Computed values

4H-silicon carbide, Au_{Si}, 4H polytype, charge 0, spin 3/2, on the hexagonal site of Si, about C3v symmetry, nucleus: Si with 4 C at 1.86 to 1.88 Å, 3.11 Å from the atom with the most spin, mean of 3 alike
functional: PBEsol on HSE06 geometries
N↑ − N↓ in the atom's Voronoi cell: 0.022 electrons

alpha-quartz SiO2 (P3221), Pb on Si's site, charge -1, spin 1/2, about C1 symmetry, nucleus: Pb with 4 O at 2.10 to 2.18 Å, part of the defect and with the most spin
functional: DD-PBE0 on HSE06 geometries
N↑ − N↓ in the atom's Voronoi cell: 0.346 electrons

zincblende gallium(III) arsenide (#216), nearest-neighbor v_{As}–Si_{Ga} pair, charge +1, spin 1/2, about Cs symmetry, nucleus: Ga with 3 As at 2.49 to 2.59 Å, 3.73 Å from the atom with the most spin, mean of 2 alike
functional: PBEsol on HSE06 geometries
remark: this charge is never the stable one
N↑ − N↓ in the atom's Voronoi cell: 0.046 electrons

c-silicon, nearest-neighbor In_{Si}–C_{Si} pair, charge 0, spin 1/2, about Cs symmetry, nucleus: Si with 4 Si at 2.36 Å, 3.78 Å from the atom with the most spin, mean of 2 alike, the lower in isotropic coupling's size of 2 such
functional: PBEsol on HSE06 geometries
remark: the cell is far too small for this state
N↑ − N↓ in the atom's Voronoi cell: 0.011 electrons

carbon (#227), Au_{C}, charge -2, spin 1/2, about Cs symmetry, nucleus: C with 4 C at 1.52 to 1.55 Å, 2.32 Å from the atom with the most spin, mean of 2 alike
functional: r²SCAN on HSE06 geometries
N↑ − N↓ in the atom's Voronoi cell: 0.026 electrons

HZO (#7), Ta_{Hf}, polar orthorhombic phase, Hf and Zr in alternate (001) planes, charge -2, spin 1/2, about C1 symmetry, nucleus: Hf with 7 O at 2.06 to 2.44 Å, 3.13 Å from the atom with the most spin
functional: DD-PBE0 on HSE06 geometries
remark: this charge is never the stable one
N↑ − N↓ in the atom's Voronoi cell: 0.078 electrons

monoclinic HfO2 (P21/c), C on O's site next to Zr on Hf's site, charge -1, spin 1/2, on the O site with 4 Hf at a mean 2.20 Å, about C1 symmetry, nucleus: Hf with 6 O at 2.04 to 2.27 Å and 1 C at 2.27 Å, 2.27 Å from the atom with the most spin
functional: hybrid DFT (HSE06)
remark: this charge is never the stable one
N↑ − N↓ in the atom's Voronoi cell: 0.085 electrons
atomic s spin population ρs (PAW sphere): 0.003 electrons
spin-up minus spin-down p occupation in the atom's PAW sphere: 0.009 electrons
atomic d spin population ρd (PAW sphere): 0.067 electrons

rutile TiO2 (P42/mnm), Y on Ti's site, charge 0, spin 1/2, about C1 symmetry, nucleus: O with 3 Ti at 1.94 to 2.00 Å, 2.76 Å from the atom with the most spin
functional: r²SCAN on HSE06 geometries
N↑ − N↓ in the atom's Voronoi cell: 0.026 electrons

zircon (ZrSiO4), nearest-neighbor Y_{Zr}–Y_{Zr} pair, charge -1, spin 1/2, about Cs symmetry, nucleus: Y with 8 O at 2.22 to 2.47 Å, part of the defect, 2.47 Å from the atom with the most spin
functional: hybrid DFT (HSE06)
N↑ − N↓ in the atom's Voronoi cell: -0.005 electrons
atomic s spin population ρs (PAW sphere): -0.001 electrons
spin-up minus spin-down p occupation in the atom's PAW sphere: -0.003 electrons
atomic d spin population ρd (PAW sphere): -0.006 electrons

zinc-blende GaP (F-43m), O on P's site next to interstitial H, charge +1, spin 1/2, about Cs symmetry, nucleus: Ga with 4 P at 2.35 to 2.36 Å, 3.73 Å from the atom with the most spin, mean of 2 alike
functional: PBEsol on HSE06 geometries
remark: this charge is never the stable one
N↑ − N↓ in the atom's Voronoi cell: 0.019 electrons

zincblende SiGe, Mn_{Si}, an ordered alloy, charge +1, spin 1, about Td symmetry, nucleus: Ge with 4 Si at 2.40 to 2.41 Å, 6.07 Å from the atom with the most spin, mean of 12 alike
functional: hybrid DFT (HSE06)
remark: may be spin-contaminated
N↑ − N↓ in the atom's Voronoi cell: -0.025 electrons
atomic s spin population ρs (PAW sphere): -0.001 electrons
spin-up minus spin-down p occupation in the atom's PAW sphere: -0.017 electrons
atomic d spin population ρd (PAW sphere): -0.001 electrons

wurtzite gallium(III) nitride (#186), nearest-neighbor F_{i}–Mn_{Ga} pair, charge 0, spin 3/2, about Cs symmetry, nucleus: F with 1 Mn at 1.82 Å and 2 Ga at 2.04 Å, part of the defect, 1.82 Å from the atom with the most spin
functional: PBEsol on HSE06 geometries
N↑ − N↓ in the atom's Voronoi cell: 0.017 electrons

monoclinic zirconium oxide (#14), nearest-neighbor Si_{Zr}–Si_{Zr} pair, charge -1, spin 1/2, about C1 symmetry, nucleus: Si with 4 O at 1.64 to 1.67 Å, part of the defect, 5.87 Å from the atom with the most spin
functional: hybrid DFT (HSE06)
remark: this charge is never the stable one
N↑ − N↓ in the atom's Voronoi cell: 0.000 electrons

ZB indium(III) phosphide, nearest-neighbor P_{In}–C_{P} pair, charge 0, spin 1/2, about Cs symmetry, nucleus: P with 1 C at 1.79 Å and 2 P at 2.37 to 2.38 Å, part of the defect, 2.6 Å from the atom with the most spin
functional: PBEsol on HSE06 geometries
N↑ − N↓ in the atom's Voronoi cell: 0.145 electrons

diamond-cubic Ge (Fd-3m), Ta on Ge's site, at the measured lattice, charge -1, spin 1, about Td symmetry, nucleus: Ge with 4 Ge at 2.44 to 2.45 Å, 6.19 Å from the atom with the most spin, mean of 12 alike
functional: hybrid DFT (HSE06)
N↑ − N↓ in the atom's Voronoi cell: 0.004 electrons
spin-up minus spin-down p occupation in the atom's PAW sphere: 0.001 electrons

rutile stannic oxide (#136), nearest-neighbor In_{Sn}–F_{O} pair, charge +1, spin 1/2, about Cs symmetry, nucleus: F with 2 Sn at 2.16 to 2.17 Å and 1 In at 2.32 Å, part of the defect, 3.33 Å from the atom with the most spin
functional: hybrid DFT (HSE06)
N↑ − N↓ in the atom's Voronoi cell: -0.001 electrons